With LDA, we obtain for BaPdZnAl (R3m) (remark: doubtful: it includes the strain energy of another functional's geometry) a formation energy of -0.47 eV per atom.
With rVV10, we obtain for monoclinic HfZrS₂Te₂ (C2/m) a formation energy of -1.22 eV per atom.
With SG4, we obtain for trigonal Nb₂W₂Mo₃C₇ (P3m1) (remark: doubtful: it includes the strain energy of another functional's geometry) a formation energy of -0.22 eV per atom.
Calculations on TiNb3C2As2 (P3m1) with HSE06 (remark: doubtful: it includes the strain energy of another functional's geometry) yield a formation energy of -0.90 eV per atom.
Calculations on ZrTaIr2 (P4/mmm) with r²SCAN yield a formation energy of -0.73 eV per atom.
Calculations on Ti3AgTe6 (R-3) with PET-OMAD-S (machine-learned potential) yield a formation energy of -0.61 eV per atom.
Calculations on tetragonal Sc₄PdGa₃ (P4/mmm) with r2SCAN+SOC (remark: doubtful: it includes the strain energy of another functional's geometry) yield a formation energy of -0.73 eV per atom.
Calculations on rhombohedral YSc₂In₂N₅ (R3m) with r²SCAN yield a formation energy of -1.24 eV per atom.
Calculations on monoclinic Y₂C₃N₆ (C2/m) with PBEsol yield a formation energy of -0.84 eV per atom.
With HSE06, we obtain for RbAgO2 (Cmcm) a formation energy of -0.54 eV per atom.
With MACE-MPA-0 (machine-learned potential), we obtain for monoclinic Sc₂Co₂Si (C2/c) a formation energy of -0.62 eV per atom.
Calculations on monoclinic Mn₂Fe₃ (C2/m) with PBEsol yield a formation energy of 0.06 eV per atom.